According to HSE06 hybrid DFT, Ca6GeO8 [#225] has a formation energy of -2.8 eV per atom.

According to r2SCAN meta-GGA, SrCaSn2O6 [Amm2] has a formation energy of -2.4 eV per atom.

At the PET-OMat-S (machine-learned potential) level, Pt2Si [P4/nmm] shows a formation energy of -0.6 eV per atom. Experiment gives Pt2Si (I4/mmm) a formation enthalpy of -213.4 kJ/mol.

According to HSE06 hybrid DFT, ordered BeHg0.5Zn0.5Se2 [#156] has a formation energy of -0.7 eV per atom.

At the RPA@r2SCAN level, MgIn2SiO6 [R-3] shows a formation energy of -2.4 eV per atom.

According to HSE06 hybrid DFT, Cs2BaCl4 [I4/mmm] has a formation energy of -2.3 eV per atom.

According to DFT-LDA, K2BeGeTe4 [#82] has a formation energy of -0.5 eV per atom.

At the DFT (PBEsol) level, ordered KBa0.5Sr0.5Sb [#115] shows a formation energy of -0.7 eV per atom.

According to DFT-LDA, RuPdInGa [#47] (remark: doubtful: it includes the strain energy of another functional's geometry) has a formation energy of -0.3 eV per atom.

At the r2SCAN meta-GGA level, BaSr3ZnAu [#25] shows a formation energy of -0.3 eV per atom.

According to SevenNet-0 (machine-learned potential), Mg2PtSi [P63/mmc] has a formation energy of -0.6 eV per atom.

According to DFT (PBEsol), Hf2MoAl3 [R-3m] has a formation energy of -0.4 eV per atom.

At the BEEF-vdW level, LuMoO4Cl [P-1] shows a formation energy of -2.6 eV per atom.

According to r2SCAN+D3(BJ), SbSeBr (antimony selenobromide) [#160] has a formation energy of -0.5 eV per atom.

According to RPA@r2SCAN, ZnGaAsS [#160] has a formation energy of -0.7 eV per atom.

At the rMS-RPBEl level, AgAl4Si [#166] (remark: doubtful: it includes the strain energy of another functional's geometry) shows a formation energy of 0.0 eV per atom.